DFT results

Q: What does r²SCAN+rVV10 give for MnSAt (Pmmn)?
A: The computed band gap is 0.00 eV.